DFT results

We ran r2SCAN on a (011) slab of orthorhombic BaAg2In2 [Pnma] and found that its work function is 2.83 eV.